DFT results

Ru (space group P63/mmc), Ti_Ru-H_i pair, 1.98 Å pair in a 96-site cell, 4 host atoms common to both first shells, H–Ru coordination number 5 by r2SCAN -> d_min(H-Ru) 1.92 Å